Simulation summary

tetragonal Pt2NiAl [No. 123]; DFT (PBE); computed bandgap energy: 0.00 eV